- Ni2InSb3O8 [Ama2]: r²SCAN largest spin moment on one atom 1.670 μB
- SnNbS4 [P-6m2, no. 187]: PBE+D3(BJ) volume 20 Å³ per atom
- demicheleite-(Br) (BiSBr) [Pnma]: r2SCAN+D3(BJ) (remark: doubtful) hole mass (harmonic mean over directions) 0.926 m_e
- LiCsO [Cmcm, no. 63]: PBE (remark: doubtful: it includes the strain energy of another functional's geometry) energy of formation -1.3 eV per atom
- CuPt-ordered AlGaAs2 [R3m, no. 160]: PBE volume 24 Å³ per atom
- SiSSe [P3m1, no. 156], lattice fixed to that of GeSSe: MACE-MPA-0+D3(BJ) (machine-learned potential) elastic constant C44 6.30 GPa, Poisson's ratio (Hill average) 0.244
- C11b NbSi2 [I4/mmm, no. 139]: PET-OMat-S (machine-learned potential) (remark: without LO-TO splitting) top optical phonon 326 cm⁻¹
- cubic Laves phase LuAl2 [Fd-3m]: PBE energy of formation -0.5 eV per atom
- NiCoGeSi [Pm, no. 6], uniaxial strain ∥ [100]: -2.4%: PBEsol calculated band gap 0.0 eV
- BiInGa2O6 [R3], +2.4% shear strain between [1-100] and [0001]: PBEsol energy relative to the unstrained cell 1.174 meV/atom, shear stress 1.283 GPa
- AlGa2Sb3 [I-4m2, no. 119], lattice fixed to that of Ga2AlBi3: PW91 calculated band gap 0.0 eV
- Ge2InGaTe5 [P3m1, no. 156], +0.75% isotropic strain within the (0001) plane: rev-vdW-DF2 lattice constant a 4.226 Å, lattice constant c 16.56 Å, density 6.272 g/cm³, mean distance to the nearest neighbour 2.896 Å, shortest distance from Ga to its first shell of neighbours 2.773 Å, longest distance from Ga to its first shell of neighbours 2.773 Å
- Zn3CdS2Se2 [R3m, no. 160], under biaxial strain of +2.4% in the (11-20) plane, other dimensions fixed: PBEsol calculated band gap 1.0 eV
- Pb3SSeTe [Cm, no. 8]: revTPSS (remark: doubtful: it includes the strain energy of another functional's geometry) energy of formation -0.5 eV per atom
- BaFCl [P4/nmm, no. 129], lattice fixed to that of SrFCl: GLLB-SC calculated smallest direct gap 8.594 eV
- Fe6LiGe3Si [R3m, no. 160], uniaxial strain ∥ [0001]: -2.4%: PBEsol net moment 0.9 μB per atom